Simulation summary

## Pd3PtZn6 (P21/m)
DFT (r2SCAN) results
electron occupation of the 4d subshell per palladium atom: 9.6
DOS-weighted average of E − E_F over occupied Pd 4d states: -3.39 eV
electron occupation of the 5d subshell per platinum atom: 9.3
DOS-weighted average of E − E_F over occupied Pt 5d states: -3.50 eV
electron occupation of the 3d subshell per zinc atom: 10
DOS-weighted average of E − E_F over occupied Zn 3d states: -7.64 eV

## CaAu2Br8 (I422)
r²SCAN+rVV10 results
electron occupation of the 5d subshell per gold atom: 9.2
mean energy of the filled gold 5d states measured from the valence band edge: -3.79 eV
electron occupation of the 4p subshell per bromine atom: 5.4
mean energy of the filled bromine 4p states measured from the valence band edge: -1.75 eV

## MgRh5 (Cmmm)
DFT (r2SCAN) results
electron occupation of the 4d subshell per rhodium atom: 8.3
DOS-weighted average of E − E_F over occupied Rh 4d states: -2.77 eV

## K3LiMo2O8 (#164)
DFT (r2SCAN) results
electron occupation of the 3p subshell per potassium atom: 6.0
mean energy of the filled potassium 3p states measured from the valence band edge: -10.95 eV
electron occupation of the 4d subshell per molybdenum atom: 3.5
mean energy of the filled molybdenum 4d states measured from the valence band edge: -3.15 eV
electron occupation of the 2p subshell per oxygen atom: 4.9
mean energy of the filled oxygen 2p states measured from the valence band edge: -1.43 eV

## Y4Ni4Ga (#12)
DFT (r2SCAN) results
electron occupation of the 4d subshell per yttrium atom: 2.1
DOS-weighted average of E − E_F over occupied Y 4d states: -2.04 eV
electron occupation of the 3d subshell per nickel atom: 8.9
DOS-weighted average of E − E_F over occupied Ni 3d states: -1.96 eV
electron occupation of the 4s subshell per gallium atom: 1.2
DOS-weighted average of E − E_F over occupied Ga 4s states: -6.98 eV

## Sr3Zn4Al2 (#12)
DFT (r2SCAN) results
electron occupation of the 3d subshell per zinc atom: 10
DOS-weighted average of E − E_F over occupied Zn 3d states: -7.22 eV
electron occupation of the 3p subshell per aluminum atom: 3.3
DOS-weighted average of E − E_F over occupied Al 3p states: -1.73 eV

## Sr5SnGe2 (#140)
DFT (r2SCAN) results
electron occupation of the 4p subshell per germanium atom: 4.1
DOS-weighted average of E − E_F over occupied Ge 4p states: -1.27 eV

## LaNiF7 (#14)
r²SCAN+U results
electron occupation of the 5d subshell per lanthanum atom: 0.8
mean energy of the filled lanthanum 5d states measured from the valence band edge: -2.11 eV
electron occupation of the 4f subshell per lanthanum atom: 0.2
mean energy of the filled lanthanum 4f states measured from the valence band edge: -1.28 eV
electron occupation of the 3d subshell per nickel atom: 7.7
mean energy of the filled nickel 3d states measured from the valence band edge: -3.69 eV

## Na2CaCeBr8 (#10)
r²SCAN+rVV10 results
electron occupation of the 5d subshell per cerium atom: 2.0
electron occupation of the 4f subshell per cerium atom: 1.0
mean energy of the filled cerium 4f states measured from the valence band edge: -1.38 eV
electron occupation of the 4p subshell per bromine atom: 5.5
mean energy of the filled bromine 4p states measured from the valence band edge: -1.54 eV

## Cs3Bi2ScS6 (#12)
r²SCAN+rVV10 results
electron occupation of the 5p subshell per cesium atom: 6.0
mean energy of the filled cesium 5p states measured from the valence band edge: -8.47 eV
electron occupation of the 6s subshell per bismuth atom: 2.0
mean energy of the filled bismuth 6s states measured from the valence band edge: -9.66 eV
electron occupation of the 6p subshell per bismuth atom: 2.1
electron occupation of the 3d subshell per scandium atom: 1.5

## K3Np2PuSe6 (#12)
r²SCAN+rVV10 results
electron occupation of the 5f subshell per plutonium atom: 5.3
mean energy of the filled plutonium 5f states measured from the valence band edge: -0.86 eV
electron occupation of the 4p subshell per selenium atom: 4.7
mean energy of the filled selenium 4p states measured from the valence band edge: -2.70 eV

## Mg3P2 (magnesium phosphide) (#137)
DFT (r2SCAN) results
electron occupation of the 3p subshell per phosphorus atom: 5.1
mean energy of the filled phosphorus 3p states measured from the valence band edge: -1.68 eV

## ScNbZn6 (#123)
DFT (r2SCAN) results
electron occupation of the 3d subshell per scandium atom: 2.4
DOS-weighted average of E − E_F over occupied Sc 3d states: -1.45 eV
electron occupation of the 4d subshell per niobium atom: 5.4
DOS-weighted average of E − E_F over occupied Nb 4d states: -1.60 eV
electron occupation of the 3d subshell per zinc atom: 10
DOS-weighted average of E − E_F over occupied Zn 3d states: -7.16 eV

## La3IrAl3Si2 (P-62m)
DFT (r2SCAN) results
electron occupation of the 5d subshell per lanthanum atom: 2.3
DOS-weighted average of E − E_F over occupied La 5d states: -2.58 eV
electron occupation of the 4f subshell per lanthanum atom: 0.2
DOS-weighted average of E − E_F over occupied La 4f states: -1.93 eV
electron occupation of the 5d subshell per iridium atom: 8.0
DOS-weighted average of E − E_F over occupied Ir 5d states: -2.89 eV

## YPd6Ge4 (#187)
DFT (r2SCAN) results
electron occupation of the 4p subshell per germanium atom: 2.8
DOS-weighted average of E − E_F over occupied Ge 4p states: -4.05 eV

## Ca4O3F2 (C2/m)
DFT (r2SCAN) results
electron occupation of the 2p subshell per oxygen atom: 5.4
mean energy of the filled oxygen 2p states measured from the valence band edge: -0.75 eV
electron occupation of the 2p subshell per fluorine atom: 5.8
mean energy of the filled fluorine 2p states measured from the valence band edge: -4.29 eV